Au3La (P4/mmm) / GGA-PBE / mass density 13.21 g cm⁻³ / mean Au-site bond distance (CN = 12) 3.190 Å